interstitial O in amorphous In-Ga-Zn-O with an In:Ga:Zn atomic ratio of 2:1:1, at a site where it rests at charge 0 as a peroxide ion, with O bonded to Zn at 2.06 Å, In at 2.18 Å, In at 2.40 Å, and O bonded to In at 2.16 Å, In at 2.19 Å, Zn at 2.28 Å by r2SCAN (remark: a learned potential made the glass; not checked against measurements, and a related check on crystals missed; a single hole may be bound too weakly; one site in one model) -> defect correlation energy U_eff -0.19 eV
self-localized holes in the peroxide configuration (q = +2) in an amorphous Ga-Zn-O network with 5 Ga to every 1 Zn, on atoms within a few Å of an O site at the top of the valence band, originally bonded to Ga at 1.75 Å, Ga at 1.79 Å by r2SCAN (remark: a learned potential made the glass; not checked against measurements, and a related check on crystals missed; a single hole may be bound too weakly; one site in one model; the holes would rather be in the valence band) -> defect correlation energy U_eff -0.04 eV
N dangling bond (backed by two Si) near the interface of SiO2 on Si3N4 (model 2), 1.2 angstroms inside the Si<sub>3</sub>N<sub>4</sub> (amorphous) from interface 2 by HISS (remark: one site in one model; the same calculation in HSE06 missed its lab check) -> Hubbard U of the defect level, U_eff, with q = 0 as the middle charge state 1.65 eV
interstitial H near the interface of nitrided SiO2 on 4H-SiC(11-20), 1.5 Å into the 4H-SiC from interface 2, bonded to 1 N at charge +1, bonded to 2 Si at charge -1 by HSE06 (remark: one site in one model; its depth differs with its charge; this method missed its lab check) -> Hubbard U of the defect level, U_eff, with q = 0 as the middle charge state -0.04 eV